Simulation summary

- C in Fd-3m, +1.2% biaxial strain in the (001) plane: vdW-DF-cx (remark: without LO-TO splitting) highest Γ-point phonon frequency 1278 cm⁻¹; vs measured: unstrained C (diamond, Fd-3m): highest zone-centre phonon 1332 cm⁻¹ (single crystal, Raman)
- HgZnSeTe in R3m, under uniaxial strain of -1% in the [11-20] direction: DFT-PBE (remark: without LO-TO splitting) highest Γ-point phonon frequency 193 cm⁻¹